Simulation summary

anti-litharge CuI, (001) slab; HSE06, with the vacuum from r2SCAN+rVV10; ionisation energy by HSE06: 5.45 eV; electron affinity by HSE06: 2.53 eV; vs expt.: CuI (F-43m): ionisation energy = 6 eV (photoemission threshold), electron affinity = 3 eV
Cr2UO9 in P-1, (110) surface; HSE06, with the vacuum from r2SCAN+rVV10; ionisation energy by HSE06: 9.41 eV; electron affinity by HSE06 at the most stable face: 5.94 eV
TaS₂Cl₂ in C2/m, (001) slab; HSE06, with the vacuum from r2SCAN+rVV10; ionisation energy by HSE06: 5.74 eV; electron affinity by HSE06 at the most stable face: 3.59 eV
CdCl₂ in R3̄m, (0001) slab, against: Si; HSE06, with the vacuum from r2SCAN+rVV10; ionisation energy by HSE06: 8.83 eV; electron affinity by HSE06: 3.90 eV
InGaS3 in Cmc21, (100) surface; HSE06, with the vacuum from r2SCAN+rVV10; ionisation energy by HSE06: 7.01 eV; electron affinity by HSE06: 4.23 eV
orthorhombic ZnGeN₂, (010) slab; HSE06, with the vacuum from r2SCAN+rVV10; ionisation energy by HSE06: 6.83 eV; electron affinity by HSE06 at the most stable face: 3.39 eV
CdIn2S4 in I-4, (100) surface; HSE06, with the vacuum from r2SCAN+rVV10; ionisation energy by HSE06: 7.68 eV; electron affinity by HSE06 at the most stable face: 5.09 eV
La2GaAlO6 in R-3, (11-20) surface, against: InP; HSE06, with the vacuum from r2SCAN; ionisation energy by HSE06: 7.46 eV; electron affinity by HSE06: 1.71 eV
HgBeGeS₄ in I4̄, (001) slab; HSE06, with the vacuum from r2SCAN; ionisation energy by HSE06: 7.17 eV; electron affinity by HSE06: 4.55 eV
YBi₃O₄Cl₄ in Pmm2, (010) slab; HSE06, with the vacuum from r2SCAN+rVV10; ionisation energy by HSE06: 6.50 eV; electron affinity by HSE06: 2.70 eV
Rb₂Na₂In₂O₃ in P1̄, (010) slab; HSE06, with the vacuum from r2SCAN+rVV10; ionisation energy by HSE06: 1.83 eV; electron affinity by HSE06: 0.92 eV
CsNaO in P4/nmm, (001) slab; HSE06, with the vacuum from r2SCAN+rVV10; ionisation energy by HSE06: 2.07 eV; electron affinity by HSE06 at the most stable face: -1.85 eV
Th₂N₂SeBr in Cmce, (100) slab; HSE06, with the vacuum from r2SCAN; ionisation energy by HSE06: 5.01 eV; electron affinity by HSE06: 3.78 eV
CsCl-type TlBr in Pm-3m, (111) surface; HSE06, with the vacuum from r2SCAN+rVV10; ionisation energy by HSE06: 5.80 eV; electron affinity by HSE06 at the most stable face: 3.34 eV
rutile GeO₂ in P4₂/mnm, (100) slab; HSE06, with the vacuum from r2SCAN+rVV10; ionisation energy by HSE06: 9.57 eV; electron affinity by HSE06: 5.75 eV
ScGaCO in R3m, (11-20) surface; HSE06, with the vacuum from r2SCAN+rVV10; ionisation energy by HSE06: 3.90 eV; electron affinity by HSE06 at the most stable face: 1.98 eV